Simulation summary

crystal  symmetry  method  calculated bandgap energy [eV]
Y3CuSnS7  P63  r2SCANh  2.56